Calculated properties

Q: What does HSE06 give for the (100) surface of Rb2PdH4 (I4/mmm) (15.0 Å film)?
A: The calculated band gap Eg is 3.63 eV.

Task: estimate the PBEsol result for a neutral Sn vacancy in SnSSe (C2) (36-atom cell).
Answer: mean radial shift ⟨Δr⟩ of the defect's first neighbours (negative if inward) -0.780 angstrom and largest atomic shift in the host crystal 1.103 angstrom